compound & space group & case & functional & remark & result \\
\hline
sodium lutetium sulfide & R$\bar{3}$m, #166 & - & PBEsol & - & effective mass of electrons 0.49 m_e \\
MgVCrO$_4$ & Imma, #74 & - & PBEsol & - & maximum atom-resolved spin moment 2.644 μ_B \\
GeSb2Se4 & - & sheet, +0.75% biaxial strain in its plane & rev-vdW-DF2 & doubtful & WF 5.09 eV \\
PtPdGeSi & Pmc2$_1$, #26 & under uniaxial strain of +1.6% in the [001] direction & MACE-MPA-0 (machine-learned potential) & - & energy difference ΔE with respect to the unstrained lattice 1.673 meV per atom; uniaxial stress (tension positive) 2.082 GPa \\
RuAl$_2$B$_6$ & R$\bar{3}$m, #166 & - & r²SCAN & - & volume 8.5 Å3/atom \\
Ge$_2$Sc$_2$Te$_5$ & Cm, #8 & - & optB88-vdW & - & hole effective mass (harmonic mean over directions) 0.243 m_e \\
LiNbO3-type lithium metatantalate & - & under uniaxial strain of +1.6% in the [0001] direction & PBEsol & - & energy difference ΔE with respect to the unstrained lattice 1.862 meV per atom; uniaxial stress (tension positive) 3.567 GPa \\
Ag$_3$Bi & P$\bar{6}$m2, #187 & - & PBE & doubtful: it includes the strain energy of another functional's geometry & energy per atom referenced to the Pm$\bar{3}$m structure 96.95 meV per atom \\